MgZnSeTe (space group No. 160) / GGA-PBEsol / a-axis lattice constant: 4.260 Å / c lattice constant: 20.80 Å / mass per unit volume: 4.513 g/cm^3 / mean nearest-neighbour distance: 2.526 Å / average distance between Zn and its 4 nearest neighbours: 2.579 Å
AgIn₂SbTe₂(100) (space group No. 36), 13.7 Å slab / r2SCAN+D4 / ionization potential (IP): 4.57 eV
Ga₄GeSiO₁₀ (space group No. 2) / GGA-PBEsol / calculated largest gap near EF: 2.868 eV / calculated E_LUMO − E_HOMO: 2.868 eV
Ga2BP3 (space group P3m1), neutral B vacancy (site 1 of 2), 48-atom cell / DD-r2SCANH / maximum atom-resolved spin moment: 0.142 μB
Rb₄MnBr₆ (space group No. 167), Vac_Rb× center (8-fold site), supercell of 44 atoms / r2SCAN+rVV10 / M_tot per cell: 19 μB / maximum atom-resolved spin moment: 4.514 μB
HfNiSi₂ (space group No. 11) / GGA-PBEsol / average volume per atom: 14.1 Å^3/atom
GaAl₄AsSb₄(100) (space group No. 44), 6.4 Å slab / HSE / calculated band gap Eg: 0.63 eV
ScZrRu₂(110) (space group No. 225), 6.8 Å slab / SevenNet-0 (machine-learned potential) / E_surf: 1.79 J/m2